| Formula | Space group | Case | Functional | Remark | Formation energy [eV/atom] |
|---|---|---|---|---|---|
| WMoSeTe3 | Pmn21, no. 31 | two-dimensional structure, 1 layer | SCAN | doubtful: it includes the strain energy of another functional's geometry | -0.22 |
| CaPd2NiGa4 | R-3m, no. 166 | - | HSE06 hybrid DFT | doubtful: it includes the strain energy of another functional's geometry | -0.62 |
| phi-AgIn2 | - | - | SevenNet-0 (machine-learned potential) | - | -0.05 |
| SiBiTe3 | P-31m, no. 162 | - | DFT-LDA | doubtful: it includes the strain energy of another functional's geometry | -0.13 |
| BaCaAu2 | P4/mmm, no. 123 | - | SOGGA | doubtful: it includes the strain energy of another functional's geometry | -0.61 |
| LaPtGe3 | I4mm, no. 107 | - | r²SCAN+SOC | - | -0.79 |
| Ca8PN4 | F-43m, no. 216 | - | HSE06 hybrid DFT | doubtful: it includes the strain energy of another functional's geometry | -0.75 |
| YSc2Al6 | P6/mmm, no. 191 | - | SG4 | doubtful: it includes the strain energy of another functional's geometry | -0.47 |
| Sc5SiSe3S | Cm, no. 8 | - | AM05 | doubtful: it includes the strain energy of another functional's geometry | -1.53 |
| Hf2N | P-3m1, no. 164 | - | DFT (PBEsol) | - | -1.33 |
| Ba6ScAl3O12 | Amm2, no. 38 | - | SevenNet-0 (machine-learned potential) | - | -2.87 |
| GaAlBi2 | R3m, no. 160 | - | r2SCAN meta-GGA | - | -0.01 |
| Sc8CoAu5Cu2 | I4/mmm, no. 139 | - | N12 | doubtful: it includes the strain energy of another functional's geometry | -0.49 |
| Cs2BaCd2S4 | C2/m, no. 12 | - | DFT (PBEsol) | - | -1.20 |
| RuSnPb | Ima2 | - | r²SCAN+rVV10 | - | 0.05 |
| LuNiAl2 | Cmcm, no. 63 | - | r²SCAN-L | doubtful: it includes the strain energy of another functional's geometry | -0.67 |